{"compound": "CdMgSi2Se6", "space_group": "C2, No. 5", "method": "an independent-particle absorption spectrum (r2SCAN, shifted to HSE06's gap)", "birefringence at 589 nm": 0.100, "refractive index at 589 nm": 2.46, "calculated height of the onset of absorption above the band gap [eV]": 0.27}
{"compound": "Ag3O", "space_group": "P-31m", "method": "r2SCAN+rVV10, for the best-conducting or the mean polarisation", "photon energy at which transitions between bands give an ε2 of 1 for the best-conducting or the mean polarisation [eV]": 0.34}